[a learned potential (on structures that it relaxed and DFT didn't)] monoclinic Mg3FeO4 in C2/m, No. 12, ion: O, by: vacancy, charge: 0, directions: 1: migration barrier for O by vacancies in a neutral cell along the easiest path, by a learned potential = 2.85 eV